r2SCAN gives monoclinic Mg₂CdGe₃O₆ (Cm, #8) a ⟨d⟩ from the Ge site to its 4 NNs of 2.153 Å.
PBE gives GeSi2 (C2/m) a ⟨d⟩ from the Ge site to its 4 NNs of 2.437 Å.
PBEsol predicts that monoclinic GeSi₅C₆ (Cm, #8) has a ⟨d⟩ from the Ge site to its 4 NNs of 1.951 Å.
PBE predicts that monoclinic GeSi₃C (C2/m, #12) has a ⟨d⟩ from the Ge site to its 4 NNs of 2.380 Å.
PBE gives monoclinic ordered Ge₀.₄Si₀.₆C (Cm, #8) a ⟨d⟩ from the Ge site to its 4 NNs of 1.980 Å.
r2SCAN predicts that Ge3Si3N8 (C2) has a ⟨d⟩ from the Ge site to its 4 NNs of 1.844 Å.
r2SCAN predicts that GeO2 (C2/c) has a ⟨d⟩ from the Ge site to its 4 NNs of 1.742 Å.
PBEsol predicts that monoclinic MgAl₄GeN₆ (Cm, #8) has a ⟨d⟩ from the Ge site to its 4 NNs of 1.885 Å.
r2SCAN gives monoclinic ordered Ge₀.₅Si₀.₅O₂ (Cc, #9) a ⟨d⟩ from the Ge site to its 4 NNs of 1.734 Å.